DFT results

## LaZn2Sn2 (Cmcm)
r²SCAN results
ε″ (interband, 0.5 eV): 52
ε″ (interband, 0.75 eV): 40
ε″ (interband, 1 eV): 43
ε″ (interband, 1.25 eV): 41
ε″ (interband, 1.5 eV): 36
ε″ (interband, 2 eV): 26

## GdPdCd (P-62m)
r²SCAN results
ε″ (interband, 3 eV): 10
ε″ (interband, 5 eV): 6.8

## V6WRh (Cmmm)
r²SCAN results
ε″ (interband, 3 eV): 24
ε″ (interband, 5 eV): 12

## MnRu3Ga2 (Cmmm)
r²SCAN results
ε″ (interband, 0.5 eV): 63
ε″ (interband, 0.75 eV): 63
ε″ (interband, 1 eV): 58
ε″ (interband, 1.25 eV): 28
ε″ (interband, 1.5 eV): 19
ε″ (interband, 2 eV): 15

## Sc2NiSi (P21/m)
r²SCAN results
ε″ (interband, 3 eV): 10
ε″ (interband, 5 eV): 7.9

## MgNbRhZn (F-43m)
r²SCAN results
ε″ (interband, 3 eV): 10
ε″ (interband, 5 eV): 9.2

## Pd7GaGe2 (I4/mmm)
r²SCAN results
ε″ (interband, 0.5 eV): 102
ε″ (interband, 0.75 eV): 37
ε″ (interband, 1 eV): 28
ε″ (interband, 1.25 eV): 31
ε″ (interband, 1.5 eV): 31
ε″ (interband, 2 eV): 19

## Mg15Bi (P-6m2)
r²SCAN results
ε″ (interband, 3 eV): 3.9
ε″ (interband, 5 eV): 0.85

## TaPd5Au2 (I4/mmm)
r²SCAN results
ε″ (interband, 3 eV): 19
ε″ (interband, 5 eV): 6.2

## In4As3Se (I-42m)
r2SCAN+rVV10 results
ε″ (interband, 3 eV): 8.4
ε″ (interband, 5 eV): 9.9

## Ca3Pd2Ga7 (R-3m)
r²SCAN results
ε″ (interband, 0.5 eV): 96
ε″ (interband, 0.75 eV): 67
ε″ (interband, 1 eV): 44
ε″ (interband, 1.25 eV): 30
ε″ (interband, 1.5 eV): 19
ε″ (interband, 2 eV): 13

## BaCaPt2Zn2 (P-3m1)
r²SCAN results
ε″ (interband, 0.5 eV): 37
ε″ (interband, 0.75 eV): 34
ε″ (interband, 1 eV): 22
ε″ (interband, 1.25 eV): 13
ε″ (interband, 1.5 eV): 16
ε″ (interband, 2 eV): 18

## MoBi2S (C2/m)
r2SCAN+rVV10 results
ε″ (interband, 3 eV): 16
ε″ (interband, 5 eV): 8.8

## HgH2F3 (P21/m)
r2SCAN+rVV10 results
ε″ (interband, 3 eV): 0.06
ε″ (interband, 5 eV): 1.8

## SrCaSn (P63/mmc)
r²SCAN results
ε″ (interband, 3 eV): 8.5
ε″ (interband, 5 eV): 7.1

## LaAgZn (Pnma)
r²SCAN results
ε″ (interband, 3 eV): 7.1
ε″ (interband, 5 eV): 4.2

## MnNiCu2 (I-4m2)
r²SCAN results
ε″ (interband, 3 eV): 14
ε″ (interband, 5 eV): 6.7

## cubic Laves phase LuCo2 (Fd-3m)
r²SCAN results
ε″ (interband, 3 eV): 12
ε″ (interband, 5 eV): 7.0

## Sr4NiSb3O12 (Im-3m)
r2SCAN+U results
ε″ (interband, 3 eV): 0.22
ε″ (interband, 5 eV): 1.4

## NaAg2Br4 (Imma)
r2SCAN+rVV10 results
ε″ (interband, 0.5 eV): 14
ε″ (interband, 0.75 eV): 4.7
ε″ (interband, 1 eV): 2.2
ε″ (interband, 1.25 eV): 3.8
ε″ (interband, 1.5 eV): 2.4
ε″ (interband, 2 eV): 0.57

## Zr4Zn3In (P4/mmm)
r²SCAN results
ε″ (interband, 3 eV): 15
ε″ (interband, 5 eV): 7.2

## YPd6Si4 (P-6m2)
r²SCAN results
ε″ (interband, 0.5 eV): 55
ε″ (interband, 0.75 eV): 47
ε″ (interband, 1 eV): 34
ε″ (interband, 1.25 eV): 25
ε″ (interband, 1.5 eV): 22
ε″ (interband, 2 eV): 13

## TiRu4Sn3 (I4/mmm)
r²SCAN results
ε″ (interband, 0.5 eV): 27
ε″ (interband, 0.75 eV): 20
ε″ (interband, 1 eV): 16
ε″ (interband, 1.25 eV): 16
ε″ (interband, 1.5 eV): 16
ε″ (interband, 2 eV): 20

## Y2Pd4ZnGe3 (P-4m2)
r²SCAN results
ε″ (interband, 0.5 eV): 89
ε″ (interband, 0.75 eV): 46
ε″ (interband, 1 eV): 27
ε″ (interband, 1.25 eV): 18
ε″ (interband, 1.5 eV): 15
ε″ (interband, 2 eV): 12

## Mn2RhCu (Pmm2)
r²SCAN results
ε″ (interband, 3 eV): 20
ε″ (interband, 5 eV): 7.4

## Nd5Ge3C (P63/mcm)
r²SCAN results
ε″ (interband, 3 eV): 10
ε″ (interband, 5 eV): 11

## Ca3Cu2Ga4 (C2/m)
r²SCAN results
ε″ (interband, 3 eV): 6.0
ε″ (interband, 5 eV): 5.9

## SrIrIn3Ga (Pmma)
r²SCAN results
ε″ (interband, 3 eV): 15
ε″ (interband, 5 eV): 7.6

## Ti2CrIn (P4/mmm)
r²SCAN results
ε″ (interband, 3 eV): 23
ε″ (interband, 5 eV): 8.6

## ScAu2In (P4/mmm)
r²SCAN results
ε″ (interband, 3 eV): 13
ε″ (interband, 5 eV): 7.4

## LaIr5P2 (Immm)
r²SCAN results
ε″ (interband, 3 eV): 18
ε″ (interband, 5 eV): 9.6

## CaAg3 (Pmmn)
r²SCAN results
ε″ (interband, 0.5 eV): 76
ε″ (interband, 0.75 eV): 41
ε″ (interband, 1 eV): 35
ε″ (interband, 1.25 eV): 20
ε″ (interband, 1.5 eV): 13
ε″ (interband, 2 eV): 5.1